Simulation summary

## WPt2, (010) film, about 8 Å thick, with Ir for the outermost Pt
r2SCAN meta-GGA results
work function: 5.03 eV

## Pd4Cu3Ga2 intermetallic, (10-10)-cut slab, roughly 7 angstroms thick, using the ordered phase's crystallographic axes, outermost copper atoms replaced by manganese
r2SCAN meta-GGA results
work function: 4.37 eV

## hexagonal BaGa intermetallic in P6_3/mmc, (11-20) slab, 14.0 Å thick
HSE06 hybrid DFT results
work function: 2.67 eV

## SrGa5 in P6/mmm, (11-20) surface, 11.4 Å film
r2SCAN meta-GGA results
work function: 3.37 eV

## orthorhombic RhCu5Al6 intermetallic in Cmmm, (010) slab, 6.3 Å thick
GAM results
remark: doubtful
work function: 4.50 eV

## rhombohedral scandium indium selenide (ScIn2Se4) in R-3m, two-dimensional structure, number of layers: 2
r2SCAN+D3(BJ) results
work function: 3.89 eV

## (11-20) rhombohedral Ti4C3Bi surface in R-3m, 7.9 Å thick
HSE06 hybrid DFT results
work function: 3.64 eV

## tetragonal barium gold aluminum germanide (BaAuAl2Ge) in I4mm, (100) slab, 11.1 Å thick
HSE06 hybrid DFT results
work function: 3.36 eV

## PdNi2Zn3, (110) film, about 8 Å thick, with Mn for the outermost Ni
DFT-LDA results
work function: 4.68 eV

## Pd7Ag2 in P-31m, (10-10) surface, 8.3 Å film
DFT (PBEsol) results
work function: 4.81 eV

## hexagonal TaCo intermetallic in P6_3/mmc, (10-10) slab, 8.6 Å thick
r2SCAN meta-GGA results
work function: 4.50 eV

## (11-20) rhombohedral Bi2Sb2Te3 surface in R-3m, 6.6 Å thick
HSE06 hybrid DFT results
remark: doubtful
work function: 4.61 eV

## hexagonal magnesium scandium nitride (MgSc2N) in P6_3/mmc, (11-20) slab, 6.4 Å thick
HSEsol results
work function: 3.17 eV

## La2Ni2Au in Cmmm, (100) surface, 7.8 Å film
r2SCAN meta-GGA results
work function: 3.17 eV

## yttrium platinum germanide (YPt4Ge), (001)-cut slab, roughly 14 angstroms thick, using the ordered phase's crystallographic axes, outermost yttrium atoms replaced by lanthanum
MVS results
work function: 3.09 eV

## tetragonal lanthanum rhodium palladium phosphide (LaRhPdP2) in P4/nmm, (100) slab, 8.4 Å thick
r2SCAN+SOC results
work function: 4.03 eV

## LiYbCu2P2 in P-3m1, (10-10) surface, 3.4 Å film
HSE06 hybrid DFT results
work function: 4.47 eV

## Sr4Mg3 intermetallic, (110)-cut slab, approximately 9 Å thick, with Al on the outermost Mg sites
HSE06 hybrid DFT results
work function: 2.60 eV

## tetragonal FeRh2Pt intermetallic in I-4m2, (100) slab, 3.8 Å thick
r2SCAN meta-GGA results
work function: 4.82 eV

## hexagonal Mg3Ir2RhIn3 intermetallic in P-62m, (10-10) slab, 19.9 Å thick
HSE06 hybrid DFT results
work function: 4.09 eV

## CaCo4As2, (100) film, about 14 Å thick (on the ordered crystal's own axes), with Sb for the outermost As
r2SCAN meta-GGA results
remark: doubtful
work function: 4.70 eV

## tetragonal Mg5In2Ga intermetallic in I4/mmm, (100) slab, 11.1 Å thick
r2SCAN+SOC results
work function: 3.85 eV

## barium iron silicide (BaFeSi3), (100)-cut slab, thickness t ≈ 8 Å (ordered-cell indices)
HSE06 hybrid DFT results
remark: doubtful
work function: 3.22 eV

## rhombohedral IrNi intermetallic in R-3m, (10-10) slab, 3.8 Å thick
r2SCAN+rVV10 results
work function: 4.96 eV

## MgMnAu2 in P4/mmm, (110) surface, 6.8 Å film
DFT (PBEsol) results
work function: 4.27 eV

## monoclinic silver arsenide (AgAs2) in P2_1/c, (110) slab, 11.9 Å thick
DFT (PBEsol) results
work function: 4.96 eV

## tetragonal barium palladium antimonide (BaPd2Sb2) in P4/nmm, (100) slab, 7.1 Å thick
HSE06 hybrid DFT results
work function: 3.78 eV

## orthorhombic NbRh5 intermetallic in Cmmm, (100) slab, 5.7 Å thick
DFT-LDA results
work function: 4.82 eV

## hexagonal lanthanum gold gallium germanide (La3AuGa3Ge2) in P-62m, (10-10) slab, 18.9 Å thick
N12 results
work function: 2.20 eV

## monoclinic Fe5Pd7 intermetallic in C2/m, (100) slab, 19.8 Å thick
r2SCAN meta-GGA results
work function: 4.28 eV

## tetragonal ScHfIr2 intermetallic in P4/mmm, (110) slab, 6.6 Å thick
TM results
work function: 4.34 eV

## orthorhombic SrIn5 intermetallic in Cmmm, (100) slab, 9.4 Å thick
r2SCAN meta-GGA results
work function: 3.71 eV